DFT results

TiRh2Si in I4/mmm, neutral Rh-on-Ti antisite, 32-atom cell | r²SCAN+SOC | near-Fermi-level density of states (DOS, window half-width ≈ 0.4 eV) 0.434 states/eV per atom
Ta$_6$Zn$_7$ in R$\bar{3}$m | DFT (r2SCAN) | V/N 15.3 Å3/atom
Hg$_2$ZnSe$_3$ in P3m1, phosphorus dopant on a selenium site (next to 4 Hg), 1 in every 12 substituted | hybrid DFT (HSE06) | substitutional energy 1.55 eV
Si2SSe3 in Cm, Sb substituting for Si, 8.33% Sb | rVV10 | computed width of the largest electronic gap close to E$_F$ 1.336 eV | computed energy gap between occupied and unoccupied states 0.134 eV
LaYPS in R3m, neutral missing yttrium atom, 52 atoms per supercell, pure elements as reference | DFT-PBEsol | formation energy E$_f$ 4.27 eV
V$_3$Mo in Cmcm, (010) facet, 12.6 Å thick film | DFT (r2SCAN) | electron work function 4.74 eV
Mg$_2$ZrRh in F$\bar{4}$3m, neutral missing magnesium atom (next to 4 Mg and 4 Zr), simulation box of 32 atoms | DFT-PBEsol | near-Fermi-level density of states (DOS, window half-width ≈ 0.4 eV) 0.720 states/eV per atom
Ta$_8$W in I4/mmm, neutral interstitial nitrogen, supercell of 27 atoms, under tungsten-rich conditions | PET-MAD-S 1.6 (machine-learned potential) | formation energy E$_f$ -2.89 eV
Ti$_2$Te$_3$ in R$\bar{3}$ | r²SCAN+SOC | near-Fermi-level density of states (DOS, window half-width ≈ 0.4 eV) 0.738 states/eV per atom
KTlI$_2$ in R$\bar{3}$m, (11$\bar{2}$0) facet, 7.4 Å thick film | DFT (r2SCAN) | computed band gap 2.92 eV
In$_2$Al$_2$Se$_3$S in Cm | DFT (LDA) (remark: doubtful: it includes the strain energy of another functional's geometry) | E$_{mix}$ (ref. InAlS$_2$ and InAlSe$_2$, both C2/m) 6.991 meV/atom
BaCaZn$_2$Sn$_2$ in P$\bar{3}$m1, (11$\bar{2}$0) facet, 4.7 Å thick film | optPBE-vdW | near-Fermi-level density of states (DOS, window half-width ≈ 0.2 eV) 0.367 states/eV per atom
Pb5CdS6 in P-3m1, Ga substituting for Cd, 1 in 4 | DFT (r2SCAN) (remark: doubtful: the moment doesn't fit the electron count, so bands are partly filled on this k-mesh) | total spin moment per cell 0.778 μ_B | maximum spin magnetic moment on a single atom 0.213 μ_B
Ti$_3$WCu$_2$ in P4/mmm | EAM (force field) (remark: doubtful: it relaxed to a cell whose proportions differ from the given one's by over 8%) | bulk modulus B 141 GPa
Ba4Sr2Ca3 in C2/m, (010) surface, 4.7 Å film | HISS | computed band gap 0.00 eV
Ni2CuIn in I-4m2 | BLYP | near-Fermi-level density of states (DOS, window half-width ≈ 0.2 eV) 0.551 states/eV per atom | average electron speed at the Fermi level 5.273 10⁵ m/s